Si3Ge2Sn [I-4m2], uniaxial strain ∥ [001]: +2.4%, transverse dimensions constant
functional: DFT-HSE06
theoretical bandgap energy: 0.82 eV